Computed values

r²SCAN gives a Pb-on-Tl substitution in Tl$_{2}$PdHgCl$_{6}$ (C2/m, no. 12) (1 in every 6 substituted) a M$_{tot}$ per cell of 0.998 μ_B and a highest spin moment of any atom of 0.319 μ_B.